Computed values

## Sn₆Ge₅Si (Cm, monoclinic)
PW91 results
electronic density of states near the Fermi level (within about 0.4 eV): 0.096 states/eV per atom

## NiSnSe (P2₁3, cubic)
RPBE results
electronic density of states near the Fermi level (within about 0.4 eV): 0.353 states/eV per atom